Computed values

We ran r2SCAN meta-GGA on Mg3MoO6 (space group R3) and found that its LTC in the direction of easiest heat flow at 600 K from the phonon Boltzmann equation at the r2SCAN level is 3.57 W/(m·K).